Calculated properties

* clean Cu(111), surface Cu atom (bonded to 9 Cu, and to O of the adsorbate; level with the adsorbate-free surface's top heavy atom; one of 2 alike) beside intact adsorbed W(CO)6, 1.14 nm⁻² coverage: PBEsol ΔSCF on r2SCAN+rVV10 geometries (remark: its lab check passed, but had no case like this; at best metastable, as a reacted form is lower) copper 2p3/2 electron binding energy below the Fermi level after calibration against a single experimental peak 932.63 eV, XPS chemical shift of Cu 2p3/2 from the substrate component -0.19 eV